Calculated properties

Within rev-vdW-DF2, CH₂* → CH* + H* on Ir(111) already carrying 3.9 × 10¹⁴ C adatoms/cm² (lateral cell area: 1.03 nm²) (remark: this method missed its lab check on clean surfaces' barriers; an adsorbed state may be short-lived; the search may have missed a lower arrangement of the layer) is found to have a forward barrier E_a,fwd, referenced to the adsorbed reactant of 0.06 eV.